Compound, Space group, Case, Theory, Remark, Surface formation energy [J/m2], lab value
C₂Si, "P3m1, no. 156", "(112̄0) slab, 5.9 Å thin film", non-SCC DFTB (tight binding), -, 1.42, -
Ni₃Te₂, "P2₁/m, no. 11", "(010) slab, 5.7 Å thin film", DFT (LDA), doubtful: it includes the strain energy of another functional's geometry, 0.99, -
Hf3TiC4, R-3m, "(11-20) surface, 8.0 Å film", DFT (LDA), -, 4.00, -
LiNiO2, C2/m, "(100) surface, 9.6 Å film", PET-OMat-S (machine-learned potential), -, 1.20, -
rock-salt zirconium nitride, "Fm3̄m, no. 225", "(001) slab, 6.8 Å thin film", DFT (LDA), doubtful: it includes the strain energy of another functional's geometry, 1.81, -
CoNiSi₄, "R3̄m, no. 166", "(112̄0) slab, 9.4 Å thin film", DFT-PBEsol, -, 1.83, -
Mg4S2SeTe, P3m1, "(11-20) surface, 4.2 Å film", DFT-PBE, doubtful: it includes the strain energy of another functional's geometry, 0.39, -
SiO2, Cc, "(010) surface, 13.2 Å film", Tersoff (force field), -, 1.64, "SiO2 (amorphous): mean surface energy 0.26 J/m² (296 K, total surface energy (enthalpy), heat of solution)"
ilmenite-type nickel titanate, -, "(0001) slab, 18.4 Å thin film", MACE-MPA-0 (machine-learned potential), -, 1.86, -
Zn₂SSe, "R3m, no. 160", "(112̄0) slab, 7.8 Å thin film", DFT (LDA), doubtful: it includes the strain energy of another functional's geometry, 0.55, -
Pb₇S₆Se, "C2/m, no. 12", "(110) slab, 8.3 Å thin film", DFT (r2SCAN), -, 0.37, -
Ge₃Si₂C, "Imm2, no. 44", "(100) slab, 7.2 Å thin film", DFT-PBE, doubtful: it includes the strain energy of another functional's geometry, 0.82, -
NaFeO2, R-3m, "(11-20) surface, 4.3 Å film", PET-OMat-S (machine-learned potential), -, 1.23, -
ZrHf₃O₈, "Cmmm, no. 65", "(010) slab, 3.5 Å thin film", MACE-MPA-0 (machine-learned potential), -, 1.58, -
Ag, Fm-3m, "(111) surface, 9.4 Å film", CHGNet 0.3.0 (machine-learned potential), -, 0.48, Ag (Fm-3m): mean surface energy 1.14 J/m²
KZnBi, P4/nmm, "(100) surface, 11.8 Å film", rVV10, doubtful: it includes the strain energy of another functional's geometry, 0.34, -
LaNi₂SnSi, "I4mm, no. 107", "(100) slab, 6.4 Å thin film", MACE-MPA-0 (machine-learned potential), -, 1.15, -
CsCl-type RhIn, -, "(110) slab, 11.3 Å thin film", MACE-MPA-0 (machine-learned potential), -, 1.08, -
NbW6, C2/m, "(110) surface, 8.8 Å film", DFT-PBE, -, 3.42, -
Ga5P4As, Cm, "(010) surface, 5.9 Å film", MACE-MPA-0+D3(BJ) (machine-learned potential), -, 0.97, -
CuZnS₂, "P3m1, no. 156", "(112̄0) slab, 9.4 Å thin film", DFT (r2SCAN), doubtful: it includes the strain energy of another functional's geometry, 0.52, -
Hf3CN2, Immm, "(010) surface, 4.6 Å film", PET-MAD-S 1.6 (machine-learned potential), -, 1.79, -
monoclinic tungsten diphosphide, -, "(100) slab, 14.8 Å thin film", DFT-PBEsol, -, 1.79, -
GaVC2, P3m1, "(11-20) surface, 6.7 Å film", DFT-PBEsol, doubtful, 1.22, -